Task: estimate the r²SCAN result for S in place of Si at the WSi2(110) (tetragonal) / TiN(111) (N-terminated) coincidence interface (substitution at the most open Si site, coverage one solute per 0.71 nm², 4 and 9 surface cells matched, relative rotation 0.2°, TiN strained 1.2% and 0.4%) (remark: not checked against measurements; an idealized interface, with no sites tried inside the TiN).
Answer: E_seg vs. substitutional solute in bulk WSi2 (E_seg < 0: segregation favored) -1.69 eV